First-principles data

Within AM05, MnFe3Pt2Pd2 [Pmmm] is found to have a DOS near EF (about ±0.2 eV) of 1.136 states/eV per atom, a near-EF spin polarization of -42.40 % and a largest single-site spin moment (m_max) of 3.202 Bohr magnetons.

Within DFT-LDA, Ta2VTiSi4 [Pmm2] (+2.25% shear, axes [010] and [001]) is found to have a DOS near EF (about ±0.2 eV) of 0.463 states/eV per atom, an elastic strain energy of 3.068 meV/atom and a σ_shear of 3.047 GPa.